Simulation summary

AuCu3-type ScIn3 in Pm-3m, no. 221, r2SCAN structure / HSE06 + Boltzmann transport with a constant mean free path (remark: the same calculation in r2SCAN missed its lab check) / ordinary RH at 295 K (low-field limit, negative if electron-like) -1.77 ×10⁻¹⁰ m³/C
electron-impact ion-pair formation of S⁺ and F⁻ from gas-phase SF / ωB97M-V//ωB97X-D3(BJ) (remark: not checked against measurements) / thermodynamic energy threshold E_thr at 0 K 10.79 eV
CuAu-I ordered InGaAs2 in P-4m2, As on Ga's site, an ordered alloy, in its lowest form at each charge / DFT-HSE06 (remark: not checked against measurements) / formation energy change ΔE_form at the VBM for defect charge +1 and a -1.5% hydrostatic change in cell volume 57 meV / formation energy change ΔE_form at the VBM for defect charge +1 and a +1.5% hydrostatic change in cell volume -56 meV / change in defect formation energy at -2% biaxial strain in the (001) plane for charge state +1, with the Fermi level at the VBM 157 meV / change in defect formation energy at +2% biaxial strain in the (001) plane for charge state +1, with the Fermi level at the VBM -123 meV / E_form(ε = -1%) − E_form(ε = 0), uniaxial σ ∥ [100] in tetragonal indexing, q = +1, EF = EV 71 meV / E_form(ε = +1%) − E_form(ε = 0), uniaxial σ ∥ [100] in tetragonal indexing, q = +1, EF = EV -11 meV
YPtAl in Pnma, no. 62, r2SCAN structure, axes b < a < c / DFT-r2SCAN / resistivity–mean free path product for transport along a, constant-λ approximation 17.0 ×10⁻¹⁶ Ω m² / product of bulk resistivity and electron mean free path for current along b, with constant mean free path 16.6 ×10⁻¹⁶ Ω m² / ρ₀λ product along c (constant mean free path approximation) 25.2 ×10⁻¹⁶ Ω m² / ρλ (constant λ, from direction-averaged σ) 18.9 ×10⁻¹⁶ Ω m²
otherwise Cl-terminated Si(001)-(2×1), reaction C2H2(g) → C2H2* (addition to dangling bonds; one C atom bonds to each site) at the two atoms of one dimer (bare Ge and bare Ge), 2.36 nm² cell / transition-state theory on ωB97M-V//r2SCAN+rVV10 (remark: r2SCAN+rVV10 missed its lab check on barriers) / lg(r/s⁻¹) per free surface site, gas → TS, 1 Torr, 400 °C 4.9 / lg(r/s⁻¹) per free surface site, gas → TS, 1 Torr, 600 °C 4.4 / lg(r/s⁻¹) per free surface site, gas → TS, 1 Torr, 800 °C 4.1 / lg(r/s⁻¹) per free surface site, gas → TS, 1 Torr, 1000 °C 4.0 / log10(k/s⁻¹) from the adsorbed state at 400 °C 9.0 / log10(k/s⁻¹) from the adsorbed state at 600 °C 9.8
H-covered GaN(0001) surface with (2×2) periodicity and N adatoms, reaction GaH(g) → GaH* (adsorption of a growth species), 1.05 nm² cell / ωB97M-V//r2SCAN+rVV10 (remark: not checked against measurements; a bond of the slab itself opens) / adsorbate binding energy Eb (negative if bound) -2.42 eV
amorphous In-Ga-Zn oxide (In:Ga:Zn = 3:1:1), O atom (bonded to 4 In; 2.66 Å from the defect) at interstitial H (charge -1; as H on metal; nearest metals In at 1.8 Å, In at 2.2 Å, Ga at 2.6 Å, In at 2.8 Å and In at 3.4 Å) / DFT-r2SCAN (remark: not checked against measurements; a learned potential made the glass; usually not the lowest form at this charge; includes a lasting rearrangement of the glass; without the cell's charged background, about 0.2 eV higher per unit of positive charge; with the core hole its sign may differ) / O 1s BE shift (initial state only) vs. mean O BE of the defect-free film 0.20 eV / defect-induced initial-state shift in the O 1s binding energy of the same atom 0.01 eV
amorphous Si3N4 with 4.3 NH2 and 4.3 NH per nm², bis(ethylcyclopentadienyl)ruthenium adsorbed on a full inhibitor layer of hexafluoroacetylacetone (enol) (bound by Hhfac + NH2* → C5HO2F6* + NH3; 1.7 per nm²), 1.16 nm² cell, gas at 10 Pa / transition-state theory on r2SCAN+rVV10 (remark: not checked against measurements; one patch of a glass that a learned potential made; the slab has a lower form; with estimated vibrations) / base-10 logarithm of the equilibrium fractional coverage of the intact adsorbate at 250 °C, without reactions -8.3
free-standing (011) slab of monoclinic (P21/c) HfO2 with 8 cation layers, with 5 H2O taken up on each face per 37 Å² cell / r2SCAN+rVV10 (remark: not checked against measurements; some molecules are loosely bound and turn easily; sensitive to the arrangement of H; the k-mesh can miss a band edge) / depth of the bulk conduction band minimum below the mean vacuum level of the two faces 0.90 eV
zinc-blende InAs in F-43m, P on In's site / DFT-HSE06 (remark: this charge state isn't settled) / P–As nearest-neighbour bond length for charge +2 2.40 angstrom / off-center distance of the P dopant, charge state +2 0.01 angstrom
dissociative electron ionisation of an isolated Hf(SiH3)Cl3 molecule into HfCl3⁺, neutral SiH3 and 2 outgoing electrons / r2SCAN-D4//ωB97X-D3(BJ) (remark: not checked against measurements) / thermodynamic energy threshold E_thr at 0 K 10.28 eV
the gas-phase dissociative electron attachment e⁻ + MoCp2(OMe)2 → MoCp(OMe)2 + Cp⁻ / B2GP-PLYP-D3(BJ)//ωB97X-D3(BJ) (remark: not checked against measurements) / thermodynamic energy threshold E_thr at 0 K 0.87 eV
GaAs in F-43m, Be on Ga's site at the intrinsic stacking fault on (111), charge -1, relative to its site in the bulk on the polar fault's lower-energy side / r2SCAN (VASP) (remark: not checked against measurements; uncertain by about 0.005 eV from the potential step across the fault) / site energy at 0.4 Å from the fault center toward the cation face (hexagonal stacking) 0.043 eV / relative energy of the site in a hexagonally stacked layer 2.9 Å from the fault centre towards the anion-terminated face 0.028 eV / segregation energy in a cubic-stacked layer 3.7 Å from the fault centre towards the cation face 0.017 eV / segregation energy in a cubic-stacked layer 10.2 Å from the fault centre towards the cation face 0.002 eV
w-indium nitride, Sb_In defect, charge +2, no free-carrier scattering, 1e20 defects/cm³, averaged over directions / PBEsol (partly with r2SCAN force constants) + T-matrix and Boltzmann transport (remark: the same calculation in r2SCAN missed its lab check on dopants that give free carriers; the defect's scattering is probably a little low; the host's gap nearly or wholly closes in this functional) / κL (300 K, defect IFC perturbation only) 75.6 W/m·K
Ta(110) slab with a single Ti-for-Ta substitution at 4.6 Å depth / rev-vdW-DF2 / height of the titanium atom over the uppermost atoms of the pristine surface -4.58 angstrom / off-site displacement of Ti 0.00 angstrom / nearest-neighbor Ti–Ta distance 2.85 angstrom / atoms-in-molecules (AIM) charge of titanium 0.91 e / maximum host-atom displacement 0.02 angstrom
gas-phase reaction Al(dmp)3 → Al(dmp)2 + dmp, dmp: 3-dimethylaminopropyl / a collision-limit estimate on ωB97M(2)//PBE0-D3(BJ) (remark: not checked against measurements) / log10 of the upper limit to the high-pressure-limit rate constant (s⁻¹) at 200 °C -15.9 / log10 of the upper limit to the high-pressure-limit rate constant (s⁻¹) at 300 °C -9.3 / log10 of the upper limit to the high-pressure-limit rate constant (s⁻¹) at 400 °C -4.6